TaAu2 (P63/mmc) by r2SCAN → density of states within about 0.2 eV of the Fermi level 0.618 states/eV per atom
Mo₂N₄RuTi (P-3m1, no. 164) by r2SCAN+SOC → density of states within about 0.2 eV of the Fermi level 0.646 states/eV per atom
In₆Sb₃SeTe₂ (C2/m, no. 12) by r2SCAN → volume 28.2 Å³ per atom
GaP (gallium phosphide) by AFQMC → bulk modulus 96 GPa [observed: bulk modulus = 89 GPa (cubic)]
Nb₃Rh (Fm-3m, no. 225) by r2SCAN → lattice constant a 6.443 Å, density 9.478 g/cm³, mean distance to the nearest neighbour 2.790 Å
PSb₃Si₂Zn₂ (C2, no. 5) by LAK → mean electron effective mass 0.21 electron masses
MgHg3SeTe3 (R3m), +0.8% biaxial strain in the (0001) plane by HISS → volume 33.2 Å³ per atom
rock-salt ZrN (Fm-3m), -1.5% uniaxial strain along [111] by PBEsol → resistivity times mean free path, ρλ (in the basal plane) 6.577 10⁻¹⁶ Ω m², resistivity times mean free path, ρλ (along c) 6.721 10⁻¹⁶ Ω m², energy relative to the unstrained cell 2.804 meV/atom, uniaxial stress, positive in tension -5.005 GPa
Pt3Cu (I4/mmm) by r2SCAN → formation energy -0.10 eV per atom
GaN₂Y (P-4m2, no. 115), under uniaxial strain of +0.5% in the [100] direction by r2SCAN → energy relative to the unstrained cell 0.147 meV/atom, uniaxial stress, positive in tension 0.719 GPa
AgAlInLa (F-43m, no. 216) by PBEsol → lowest optical phonon at the zone centre (negative if imaginary) 85.75 cm⁻¹
rock-salt lead selenide (Fm-3m, no. 225), +3.6% [001]/[110] shear strain by MN12-SX → calculated smallest direct gap 1.110 eV [observed: unstrained PbSe (rocksalt, Fm-3m): smallest direct gap = 0.29 eV (300 K, direct)]
Li2CaMgBr6 (R3) by r2SCAN → mean electronic relative permittivity 3.187, long-wavelength refractive index (mean over directions) 1.785, birefringence (extraordinary less ordinary index) 0.004
YAuSi (P-62m) by PBEsol → bulk modulus 115 GPa
AlNi₅ (Cmmm, no. 65), under uniaxial strain of -1.5% in the [001] direction by r2SCAN (remark: without LO-TO splitting) → highest zone-center phonon frequency 348 cm⁻¹
Hf2NbC3 (P-3m1) by HSE06 → density of states within about 0.2 eV of the Fermi level 0.202 states/eV per atom, shear modulus (Hill average) 219.0 GPa, Young's modulus (Hill average) 519.4 GPa, elastic constant C11 562.8 GPa, elastic constant C12 126.9 GPa, elastic constant C13 137.7 GPa